First-principles data

compound  case  method  remark  result
amorphous SiO2 with 4.1 OH per nm²  tetrakis(dimethylamido)hafnium adsorbed on a full inhibitor layer of 1,3-dimethylimidazol-2-ylidene (bound by IMe + H* → C5H9N2*; 0.7 per nm²), 1.45 nm² cell  transition-state theory on HSE06-D3(BJ)//r²SCAN+rVV10  not checked against measurements; one patch of a glass that a learned potential made; the slab has a lower form; with estimated vibrations  Arrhenius Ea for molecular desorption at 250 °C 1.20 eV; log10(k_des/s⁻¹) for molecular desorption at 150 °C 7.9; log10(k_des/s⁻¹) for molecular desorption at 250 °C 10.7; log10(k_des/s⁻¹) for molecular desorption at 350 °C 12.5
a-Si3N4 with 4.3 NH2/nm² and 4.3 NH/nm²  tetrakis(dimethylamido)titanium adsorbed on a full inhibitor layer of acetic acid (bound by AcOH + NH2* → C2H3O2* + NH3; 4.3 per nm²), 1.16 nm² cell  transition-state theory on rev-vdW-DF2//r²SCAN+rVV10  not checked against measurements; one patch of a glass that a learned potential made; the slab has a lower form; with estimated vibrations  Arrhenius Ea for molecular desorption at 250 °C 0.61 eV; log10(k_des/s⁻¹) for molecular desorption at 150 °C 11.5; log10(k_des/s⁻¹) for molecular desorption at 250 °C 12.9
bare W(110) slab  diethyl sulfide adsorbed, 1.13 nm² cell  transition-state theory on optB88-vdW//r²SCAN+rVV10  not checked against measurements  Arrhenius Ea for molecular desorption at 250 °C 2.03 eV; log10(k_des/s⁻¹) for molecular desorption at 150 °C -6.8; log10(k_des/s⁻¹) for molecular desorption at 250 °C -2.1; log10(k_des/s⁻¹) for molecular desorption at 350 °C 1.0; log10(k_des/s⁻¹) for molecular desorption at 450 °C 3.2
amorphous HfO2 with 6.7 OH per nm²  bis(ethylcyclopentadienyl)ruthenium adsorbed on a full inhibitor layer of aniline (bound by aniline + OH* → C6H6N* + H2O; 4.2 per nm²), less one molecule per cell,, 1.19 nm² cell  transition-state theory on rev-vdW-DF2//r²SCAN+rVV10  not checked against measurements; one patch of a glass that a learned potential made; with estimated vibrations  Arrhenius Ea for molecular desorption at 250 °C 0.57 eV; log10(k_des/s⁻¹) for molecular desorption at 150 °C 11.4; log10(k_des/s⁻¹) for molecular desorption at 250 °C 12.7
bare TiN(100) slab  dicarbonyl(methylcyclopentadienyl)(nitrosyl)molybdenum adsorbed on a full inhibitor layer of acetic acid (bound by AcOH → C2H3O2* + ½ H2; 5.6 per nm²), less one molecule per cell,, 1.78 nm² cell  transition-state theory on optB88-vdW//r²SCAN+rVV10  not checked against measurements; its electronic state is in doubt; with estimated vibrations  Arrhenius Ea for molecular desorption at 250 °C 1.38 eV; log10(k_des/s⁻¹) for molecular desorption at 150 °C 4.0; log10(k_des/s⁻¹) for molecular desorption at 250 °C 7.2; log10(k_des/s⁻¹) for molecular desorption at 350 °C 9.3
amorphous Al2O3 with 7.2 OH per 100 Å² of surface  bis(cyclopentadienyl)cobalt adsorbed, 1.11 nm² cell  transition-state theory on r²SCAN+rVV10  not checked against measurements; one patch of a glass that a learned potential made; the slab has a lower form  Arrhenius Ea for molecular desorption at 250 °C 0.76 eV; log10 A (s⁻¹), molecular desorption, 250 °C 16.9; log10(k_des/s⁻¹) for molecular desorption at 150 °C 7.9; log10(k_des/s⁻¹) for molecular desorption at 250 °C 9.6; log10(k_des/s⁻¹) for molecular desorption at 350 °C 10.8; log10(k_des/s⁻¹) for molecular desorption at 450 °C 11.6
amorphous TiO2 with 4.1 OH per nm²  tetrakis(dimethylamido)molybdenum adsorbed, 1.46 nm² cell  transition-state theory on r²SCAN+rVV10  not checked against measurements; an electron probably moves on adsorption; one patch of a glass that a learned potential made  Arrhenius Ea for molecular desorption at 250 °C 2.36 eV; log10 A (s⁻¹), molecular desorption, 250 °C 21.9; log10(k_des/s⁻¹) for molecular desorption at 150 °C -6.3; log10(k_des/s⁻¹) for molecular desorption at 250 °C -0.9; log10(k_des/s⁻¹) for molecular desorption at 350 °C 2.7; log10(k_des/s⁻¹) for molecular desorption at 450 °C 5.3
bare Ru(0001) slab  (3-aminopropyl)triethoxysilane adsorbed, 1.01 nm² cell  transition-state theory on rev-vdW-DF2//r²SCAN+rVV10  this method missed its lab check on desorption; crowded by its periodic images  Arrhenius Ea for molecular desorption at 250 °C 2.12 eV; log10(k_des/s⁻¹) for molecular desorption at 150 °C -4.7; log10(k_des/s⁻¹) for molecular desorption at 250 °C 0.2; log10(k_des/s⁻¹) for molecular desorption at 350 °C 3.4; log10(k_des/s⁻¹) for molecular desorption at 450 °C 5.8